Computed values

| Compound | Space group | Theory | Result |
|---|---|---|---|
| C12H13NO2 | P21, #4 | r2SCAN+rVV10 shifted to the HSE06 gap | direct absorption edge (α = 1 μm⁻¹) 5.33 eV; calculated absorption onset energy minus bandgap 0.02 eV; direct absorption edge (α = 10 μm⁻¹) 5.70 eV; α_dir(589 nm) 0.00 per μm; maximum theoretical PV efficiency for a 0.5-micrometer-thick absorber (direct absorption only) 0.0 % |
| SrTiPt | P4/nmm, #129 | r2SCAN meta-GGA | Fermi-level DOS projected onto Sr 4d orbitals (per eV per Sr atom) 0.63; Fermi-level DOS projected onto Ti 3d orbitals (per eV per Ti atom) 1.27; Fermi-level DOS projected onto Pt 5d orbitals (per eV per Pt atom) 0.13 |